r2SCAN-L run on RhPt3 (space group Pm-3m) finished: calculated band gap = 0.0 eV
DFT (PBEsol) run on La2YMn4Sn4 (space group Immm), external pressure of 6 GPa (remark: not the ground state) finished: density of states within about 0.4 eV of the Fermi level = 0.982 states/eV per atom, spin polarisation near the Fermi level = -24.31 %, largest spin moment on one atom = 2.826 μB
WC run on Si5Ge4Sn (space group Imm2) (remark: doubtful: it includes the strain energy of another functional's geometry) finished: energy of formation = 0.0 eV per atom
HSE12s run on Au5NiAs (space group P4/mmm) finished: calculated band gap = 0.0 eV
r2SCAN+rVV10 run on Mg6GeO8 (space group Fm-3m) finished: mean electron mass = 0.37 electron masses
HSE06+D3 run on C10H6Al2F4N4 (space group C2/m) finished: calculated band gap = 4.9 eV
BEEF-vdW run on PbGd2NiO5 (space group Immm) finished: density of states within about 0.2 eV of the Fermi level = 0.093 states/eV per atom, spin polarisation near the Fermi level = 35.71 %, largest spin moment on one atom = 6.758 μB
PBEsol+SOC run on CeGaO3 (space group R-3c) finished: net moment = 0.2 μB per atom